Computed values

H2In2O2SSe (Pm, no. 6) by PBEsol → transverse speed of sound in a polycrystal 1.748 km/s, elastic Debye temperature 231.6 K